First-principles data

We ran r2SCAN+SOC on the neutral titanium vacancy (6-fold site) in Ti₁₀PdSb₅ in C2 (cell size N_atoms = 32) and found that its density of states within about 0.4 eV of the Fermi level is 0.947 states/eV per atom.

When BaPd8P2 in C2/m is calculated with PBEsol, the density of states within about 0.4 eV of the Fermi level is 0.436 states/eV per atom, the shear modulus (Hill average) is 49.45 GPa, the Young's modulus (Hill average) is 133.2 GPa, the Poisson's ratio (Hill average) is 0.347, the longitudinal speed of sound in a polycrystal is 4.640 km/s and the transverse speed of sound in a polycrystal is 2.248 km/s.